DFT results

| compound | case | method | remark | result |
|---|---|---|---|---|
| the aqueous cleavage of the Si-O bond of Si(OH)3-OH by HO2⁻ (keeping its O-O bond) | 3 further explicit waters, etchant at 1 mol/L, associative path | ωB97M-V/C-PCM//B3LYP-D4 | this method missed its lab check | free energy of activation ΔG_act (25 °C, max. rise from reactants or any prior minimum) 61.1 kJ mol⁻¹; decadic logarithm of the Eyring–Polanyi rate per bond in s⁻¹ at 25 °C with etchant at 1 mol dm⁻³ 2.1 |
| a-SiO2 with a surface OH coverage of 4.1 per nm² | BCl3 adsorbed, 1.45 nm² cell | HSE06-D3(BJ)//r2SCAN+rVV10 | not checked against measurements; one patch of a glass that a learned potential made; the slab has a lower form | ΔE_ads for the molecularly adsorbed state (negative = stable) -0.87 eV |